First-principles data

| Compound | Symmetry | System | Functional | Remark | Result |
|---|---|---|---|---|---|
| α-cristobalite SiO2(101) with 4.9 single silanols per nm² | - | band of the O-H stretch of OH bonded to Si (one mode per cell) at the reacting site before the step O-SiMe3* + Sn(NMe2)4 → O-Sn(NMe2)3* + SiMe3(NMe2) (earlier: SiMe3(NMe2) binds at O-H and loses NMe2 as HNMe2), 1.6 nm² cell | r²SCAN+rVV10 | such values missed their lab check in r2SCAN+rVV10 | harmonic wavenumber 3783 cm^-1; anharmonic frequency (Morse estimate) 3595 cm^-1; harmonic vibrational frequency upon H-to-D isotopic substitution 2755 cm^-1 |
| Ru(0001), with a quarter layer of O in hcp hollows (2×2) | - | band of the skeletal bend at C bonded to two C and three Ru (one mode per cell) at the reacting site after the step RuCp2 → C10H9Ru* + H* (RuCp2 dissociates at a C-H bond of a ring), 1.0 nm² cell | r²SCAN+rVV10 | such values missed their lab check in r2SCAN+rVV10; the product may have lower forms | harmonic wavenumber 559 cm^-1 |
| bare Mo(110) | - | band of the symmetric Mo-Si stretch of SiH bonded to three Mo (one mode per cell) at the reacting site after the step SiH3(NiPr2) → SiH3* + NiPr2*, 1.1 nm² cell | DFT-PBEsol | such values missed their lab check in r2SCAN+rVV10; the product may have lower forms | harmonic wavenumber 369 cm^-1 |
| amorphous InGaZnO4 with 6.9 OH per nm² | - | loss peak (mostly the O-H stretch of OH bonded to Ga and In) in the infrared difference spectrum (after less before, reacting groups only, field normal to the surface, 20 cm-1 line width) of the step O-H* + SiH3(NiPr2) → O-SiH3* + HNiPr2, 1.2 nm² cell | r²SCAN+rVV10 | such values missed their lab check in r2SCAN+rVV10; one small patch, and a learned potential made the glass; the product may have lower forms | harmonic wavenumber 3767 cm^-1 |
| Al(111) with no preadsorbed species | - | band of the Mo-F stretch of F bonded to Mo (mixed with the Al-F stretch of F bonded to Al and Mo; one mode per cell) at the reacting site after the step MoF6 → MoF5* + F*, supercell cross-section 1.1 nm² | DFT-PBEsol | such values missed their lab check in r2SCAN+rVV10; the product may have lower forms | harmonic wavenumber 627 cm^-1 |
| hydroxylated monoclinic HfO2(-111) with terminal and bridging OH densities of 2.3 and 2.3 nm⁻² respectively | - | band of the skeletal bend at S bonded to C and three O (the lower in wavenumber of 2 such; 2 modes per cell) at the reacting site after the step OH* + MeSO3H → O3SMe* + H2O, supercell cross-section 1.3 nm² | r²SCAN+rVV10 | such values missed their lab check in r2SCAN+rVV10; the product may have lower forms | mean harmonic wavenumber weighted by IR intensity 388 cm^-1; harmonic vibrational frequency upon H-to-D isotopic substitution 370 cm^-1 |
| clean Si(001)-2×1 | - | band of the Si-Cl stretch of Cl bonded to Si (one mode per cell) at the reacting site after the step SiH3Cl(g) → SiH2Cl* + H* (at neighbouring atoms of two dimers in one row (bare Si and bare Ge)), 2.4 nm² cell | r²SCAN+rVV10 | the product may have lower forms | harmonic wavenumber 535 cm^-1; harmonic vibrational frequency upon H-to-D isotopic substitution 522 cm^-1 |
| hydroxyl-terminated α-Al2O3(0001) (15.3 μ-OH/nm²) | - | gain peak (mostly the umbrella of CH3 bonded to Al; the lower in wavenumber of 2 such) in the infrared difference spectrum (after less before, reacting groups only, field normal to the surface, 20 cm-1 line width) of the step O-SiMe3* + Al2Me6 → O-Al2Me5* + SiMe4 (earlier: SiMe3(NMe2) binds at O-H and loses NMe2 as HNMe2), supercell cross-section 1.4 nm² | r²SCAN+rVV10 | such values missed their lab check in r2SCAN+rVV10; the product may have lower forms | harmonic wavenumber 1210 cm^-1 |
| ordered Hf0.5Zr0.5O2 | #7 | C–La complex (CO–LaZr), polar orthorhombic phase, Hf and Zr in alternate (001) planes, charge +1, at a 4-fold site of O, C1 symmetry, local vibrational mode: the only one | DFT (r2SCAN) | its lab check passed, but had no case like this; the structure may be metastable in r2SCAN | harmonic wavenumber 871 cm^-1; ω_harm (¹²C → ¹³C at the defect's C) 849 cm^-1 |
| molybdenite (MoS2) | #194 | C–Ti complex (CS–TiMo), 2H polytype, at the measured lattice, charge 0, Cs symmetry, local vibrational mode: the 2nd highest of 3 | hybrid DFT (HSE06) | - | harmonic wavenumber 592 cm^-1 |
| zinc-blende ZnS(110) with 1 ML of H2S (one per surface Zn), one-third dissociated into SH and H | - | band of the umbrella of CH3 bonded to Si (3 modes per cell) at the reacting site after the step S-H* + SiMe3(NMe2) → S-SiMe3* + HNMe2, supercell cross-section 1.2 nm² | DFT-PBEsol | the product may have lower forms | mean harmonic wavenumber weighted by IR intensity 1209 cm^-1 |
| α-quartz GeO2 | - | N–H complex (N_O–H_i), charge +1, C1 symmetry, local vibrational mode: the highest of 3, mainly a stretch of N-H | PBEsol at r²SCAN's lattice | - | harmonic wavenumber 3065 cm^-1 |